| Formula | Space group | System | Method | Remark | Result |
|---|---|---|---|---|---|
| rutile SnO2 | - | P-for-O substitution (P_O), net magnetization 1 μB (q = +4), 0 μB (q = +3) | DD-r²SCAN | it has rearranged away from the named sites; one charge is never the lowest (negative U); the same atoms are lower as another defect; an unsure charge correction; such barriers missed their lab check, and real ones can be far lower | classical thermal barrier for hole capture from the 1D configuration-coordinate model, starting charge state +3 1.87 eV |
| hexagonal HfB2 | No. 191 | K diffusion by exchange with a vacancy, occupying the Hf lattice site, associated with a missing Hf atom | optB86b-vdW on r²SCAN geometries | not checked against measurements; activation energies built on it missed their lab check | activation energy for migration within the (001) plane 5.34 eV; upper-bound activation energy for migration in three dimensions 8.68 eV; E_saddle,max (solute hops) − E_min (solute–vacancy pair) 2.02 eV |
| P substituting for Sc at the Al3Sc(111)/Ta-terminated WC-type TaN(0001) coincidence interface | - | area per solute 0.87 nm², supercell with 1:4 surface cells, rotation angle 0°, in-plane strains in TaN of -1.6% and -1.6% | r2SCAN | not checked against measurements; an idealized interface, with no sites tried inside the TaN; the host has moments that may be an artifact; the conductor would break within itself first | bulk-to-free-surface segregation energy of a substitutional solute, bulk Al3Sc to Al3Sc fracture surface (negative ⇒ segregation favoured) -1.14 eV |
| hexagonal BN | - | N antisite on the B site (N_B), at the measured lattice, charge +1, spin 1/2, about D3h symmetry, nucleus: B with 3 N at 1.44 to 1.45 Å, 4.41 Å from the atom with the most spin, mean of 6 alike | HSE06 | in a test radical the isotropic part was over 25% off the all-electron value | a_iso(¹¹B) 0.03 MHz; ¹¹B anisotropic hyperfine constant b (A∥ = a + 2b) 0.26 MHz |
| Ga_Al substitutional defect near the Al2O3/Al0.25Ga0.75N(0001) interface | - | interface 1 between Al0.25Ga0.75N (Ga face, (0001)) and amorphous Al2O3, 2.2 Å into the Al2O3, 5 O nearest neighbours | r2SCAN | one site in one model; shallow levels aren't counted | stable charge state across the Al0.25Ga0.75N band gap 0.00 e |
| dimerized Ge(100)-(2×1) with one terminal Ge-H bond per dimer atom | - | etch step (*Ge)2(*GeH)Ge(OH) + H2O(g) + H2O(g) → (*Ge)(*GeH)Ge(OH)2 + *GeH + H2O(g) (H2O breaking the Ge-Ge back bond, with a second H2O as the proton's relay), in-plane cell area of 1.28 nm² | HSE06-D3(BJ)//r²SCAN+rVV10 with a ωB97M-V cluster correction | not checked against measurements | energy of co-adsorption of both molecules prior to reaction (exothermic negative) -0.94 eV; reaction energy ΔEr (free reactants → free products) 0.47 eV; reaction energy before product desorption (relative to isolated reactants) -0.01 eV; desorption energy of the gas-phase product 0.48 eV |
| CH3CH(CH3)OH* → CH3CH(CH2)OH* + H* on Ru(0001) precovered with 2.9 CH2CHCH2/nm² | - | A = 1.02 nm² | r²SCAN+rVV10//rev-vdW-DF2 | the same calculation in rev-vdW-DF2 missed its lab check on clean surfaces' barriers | activation energy from the adsorbed reactant 0.74 eV |
| Al- and Nb-codoped o-HfO2 (Pca2₁), Al at 6.25% and Nb at 6.25% of the cation sublattice | - | ε = -2% (biaxial), (001) film, Hf28Al2Nb2O64 SQS supercell, uniform P reversal along the tetragonal-mediated path | PBEsol | not checked against measurements; the tetragonal structure is distorted | transition-state energy for polarization switching, relative to the initial polar state 73.0 meV per formula unit; energy of the polarization-reversed state with respect to the starting state, for a fixed dopant arrangement 3.0 meV per formula unit; c-axis spontaneous polarization, half the polarization change on switching 57.5 μC/cm2 |
| zinc-blende CdTe | No. 216 | Ar interstitial (Ar_i) | r²SCAN+rVV10 | - | Bader charge on Ar for defect charge state q = 0 -0.11 e |
| dissociation of SiH2Cl2* into SiH2Cl* and Cl* on the Si-terminated C54 TiSi2(111) surface precovered with 5.9 I atoms/nm² | - | A = 1.36 nm² | rev-vdW-DF2 | this method missed its lab check on clean surfaces' barriers; the layer has a lower arrangement that the search missed; the surface itself rearranges; counts from the reactant's rearranged layer; the saddle is mainly another motion than the bond's breaking | transition-state level on the energy profile, with the gas-phase reactant as zero 0.86 eV |
| tetragonal (P42/nmc) HfO2 with Al on 12.5% of the cation sites and compensating vacancies on 3.12% of the O sites | - | clamped to the polar phase's (111) plane at +2% biaxial strain, in its own lowest orientation, one quasi-random Hf28Al4O62 cell | HSE06 on r²SCAN+rVV10 geometries | the same calculation in r2SCAN+rVV10 missed its lab check; the monoclinic phase is strongly distorted; the tetragonal cell is distorted, and is tetragonal only on average | total energy minus that of the monoclinic film -27.7 meV per formula unit |
| hexagonal Co | No. 194 | large two-dimensional adatom island on the (10-10) face, 0 K equilibrium island shape based on [-12-10]- and [0001]-oriented steps, unreconstructed | LDA on rescaled PBEsol geometries | the same calculation in r2SCAN+rVV10 missed its lab check | greatest island width divided by narrowest island width 1.64; island perimeter fraction of [-12-10]-oriented steps 57 %; island perimeter fraction of [0001]-oriented steps 43 % |
| a free-standing (-111) film of 6 cation layers cut from monoclinic (P21/c) ZrO2 | - | bare, doped with 1 Be for Zr and 1 O vacancy per 44 Å² cell, dopants in the outermost cation layer | r²SCAN+rVV10 | not checked against measurements | layer-resolved mean bond-vector change on doping, cation layer 1 from the dopant side 0.64 angstrom; layer-resolved mean bond-vector change on doping, cation layer 2 from the dopant side 0.08 angstrom; layer-resolved mean bond-vector change on doping, cation layer 3 from the dopant side 0.03 angstrom; layer-resolved mean bond-vector change on doping, cation layer 4 from the dopant side 0.01 angstrom; layer-resolved mean bond-vector change on doping, cation layer 5 from the dopant side 0.01 angstrom; layer-resolved mean bond-vector change on doping, cation layer 6 from the dopant side 0.01 angstrom |
| amorphous In-Ga-Zn-O (In:Ga:Zn = 3:1:1) | - | O atom (bonded to 1 In and 2 Ga at 1.84 to 2.22 Å), melt-quench model no. 8, without defects | HSE06 on r²SCAN geometries | such values missed their lab check; a learned potential made the glass | ¹⁷O quadrupolar coupling constant C_Q 4.74 MHz |
| m-ZrO2 | - | Cd-for-Zr substitution (Cd_Zr), net magnetization 1 μB (q = -1), 0 μB (q = -2) | HSE06 | one charge is never the lowest (negative U); the carrier changes its orbital on the way; the host also self-traps holes; such barriers missed their lab check, and real ones can be far lower | hole capture barrier from Marcus theory (initial charge state -2) 0.00 eV |
| zinc-blende GaAs | F-43m | O on As's site next to Sn on Ga's site, in its lowest form at each charge | HSE06 | the pair may not be bound | lowest principal elastic dipole moment at charge +2 and EF = Ev (positive sign: defect expands the lattice) -3.8 eV; middle principal elastic dipole moment at charge +2, Fermi level at VBM (sign convention: positive expands the crystal) -3.5 eV; highest principal component of the elastic dipole tensor, P_max (charge state +2, Fermi level at the valence band maximum, positive for expansion of the host) 7.3 eV |